{"compound": "Mn3VO4F3", "space_group": "R3", "method": "r2SCAN meta-GGA", "largest spin moment on one atom [μB]": 4.510}
{"compound": "copper aluminum telluride (CuAlTe2)", "space_group": "R3m", "method": "PET-MAD-S 1.6 (machine-learned potential)", "bulk modulus [GPa]": 51}
{"compound": "Co2GeSi", "space_group": "P21", "system": "+4.5% [100] uniaxial strain", "method": "GGA-PBE", "volume [Å³/atom]": 11.9}
{"compound": "Sr4MoFe3O12", "space_group": "P4/mmm", "method": "GGA-PBEsol", "volume [Å³/atom]": 11.5}
{"compound": "MgZn7S8", "space_group": "P3m1", "system": "biaxial ε∥ = +2%, (0001) plane", "method": "GGA-PBE", "lattice constant a [Å]": 7.897, "lattice constant c [Å]": 6.258, "density [g/cm³]": 3.628, "mean distance to the nearest neighbour [Å]": 2.377, "shortest distance from S to its first shell of neighbours [Å]": 2.364, "longest distance from S to its first shell of neighbours [Å]": 2.466}
{"compound": "BiAlO3", "space_group": "R3m", "system": "-2% biaxial strain in the (0001) plane", "method": "HSE06@PBE", "calculated band gap [eV]": 4.00}
{"compound": "Ti2PdAu", "space_group": "Pmm2", "system": "+0.75% [001] uniaxial strain", "method": "GGA-PBE", "density of states within about 0.2 eV of the Fermi level [states/eV per atom]": 1.122, "mean Fermi velocity [10⁵ m/s]": 2.660, "energy relative to the unstrained cell [meV/atom]": 0.488, "uniaxial stress, positive in tension [GPa]": 1.224}
{"compound": "Pt8In2Bi", "space_group": "P4/mmm", "method": "PW91", "density of states within about 0.4 eV of the Fermi level [states/eV per atom]": 0.496}
{"compound": "TaVCN", "space_group": "Pmm2", "system": "+1.5% [100] uniaxial strain", "method": "rSCAN", "density of states within about 0.2 eV of the Fermi level [states/eV per atom]": 0.647}
{"compound": "MnCoNi", "space_group": "P3m1", "system": "biaxial ε∥ = +1.5%, (0001) plane", "method": "GGA-PBEsol", "remark": "doubtful", "energy relative to the unstrained cell [meV/atom]": 7.681}
{"compound": "Ti2PtZn", "space_group": "P4/mmm", "method": "SCAN", "remark": "doubtful: it includes the strain energy of another functional's geometry", "formation energy [eV/atom]": -0.70}
{"compound": "MgZnHgTe3", "space_group": "C2221", "method": "GGA-PBEsol", "density [g/cm³]": 5.859, "mean distance to the nearest neighbour [Å]": 2.716, "lattice constant a [Å]": 6.286, "lattice constant b [Å]": 19.25, "lattice constant c [Å]": 6.305}
{"compound": "SnSi3C2Ge2", "space_group": "Pmm2", "method": "rev-vdW-DF2", "calculated band gap [eV]": 0.00}
{"compound": "In3Sn", "space_group": "Cmmm", "system": "biaxial ε∥ = +1.5%, (010) plane", "method": "GGA-PBE", "remark": "doubtful", "mean Fermi velocity [10⁵ m/s]": 9.504}
{"compound": "ScTaGe4", "space_group": "F222", "system": "+1.6% [100] uniaxial strain", "method": "GGA-PBE", "lattice constant a [Å]": 5.243, "lattice constant b [Å]": 8.817, "lattice constant c [Å]": 9.012, "density [g/cm³]": 8.233, "mean distance to the nearest neighbour [Å]": 2.702, "shortest distance from Sc to its first shell of neighbours [Å]": 2.709}
{"compound": "rock-salt CsF", "space_group": "Fm-3m", "method": "LAK", "electron effective mass [m_e]": 0.41}
{"compound": "Ga2AlPAs2", "space_group": "Cm", "method": "GGA-PBEsol", "hole mass (harmonic mean over directions) [m_e]": 0.176}
{"compound": "dimolybdenum nitride (Mo2N)", "space_group": "I41/amd", "experiment": "a = 4.204 Å (β, tetragonal), density 9.3 g/cm³ (β, tetragonal)", "method": "GGA-PBEsol", "lattice constant a [Å]": 4.211, "lattice constant c [Å]": 7.947, "density [g/cm³]": 9.707, "mean distance to the nearest neighbour [Å]": 2.071, "shortest distance from N to its first shell of neighbours [Å]": 2.071, "longest distance from N to its first shell of neighbours [Å]": 2.107}
{"compound": "InGa2AlAs4", "space_group": "P-4m2", "method": "r2SCAN meta-GGA", "hole mass (harmonic mean over directions) [m_e]": 0.136}
{"compound": "Pt8Ge3Si5", "space_group": "Pm", "system": "biaxial ε∥ = -1%, (001) plane", "method": "rSCAN", "calculated band gap [eV]": 0.00}
{"compound": "ZrTi2MoSi8", "space_group": "C222", "system": "-3.6% uniaxial deformation along [001], cell otherwise fixed", "method": "PW91", "density of states within about 0.4 eV of the Fermi level [states/eV per atom]": 0.349}
{"compound": "Y3Mn2Si3", "space_group": "Cmcm", "method": "GGA-PBE", "magnetic moment [μB/atom]": 0.00}
{"compound": "MoMnB8", "space_group": "P2/m", "method": "PET-OMat-S (machine-learned potential)", "shear modulus (Hill average) [GPa]": 217.6, "Young's modulus (Hill average) [GPa]": 498.5}
{"compound": "In2TeSe", "space_group": "R3m", "method": "r2SCAN+rVV10", "remark": "doubtful: it includes the strain energy of another functional's geometry", "formation energy [eV/atom]": -0.52}